When an isolated Mo adatom on a pseudomorphic Ru monolayer on Ta(110) is calculated with r²SCAN+rVV10 (remark: not checked against measurements; the adatom is metastable, as it's lower once it enters or rearranges the surface; it may sink or react before it hops; the slab's magnetism may be an artefact; the clean slab's structure differs between functionals; the added element's arrangement is assumed), the barrier for exchange with a surface atom is 0.596 eV.